Q: What does r2SCAN+rVV10 give for Rb2SiS3 [C2/m]?
A: The net magnetic moment is 0.00 μB/atom.